r²SCAN on HSE06 geometries predicts that Hf on Al's site next to S on N's site in wurtzite AlN in P63mc (charge 0, spin 1, about C3v symmetry, nucleus: N with 4 Al at 1.93 to 1.96 Å and 1 Hf at 2.45 Å, 2.45 Å from the atom with the most spin) has a quadrupolar coupling constant CQ for nitrogen-14 of 0.47 MHz and an atomic spin population (Voronoi partitioning) of 0.056 electrons.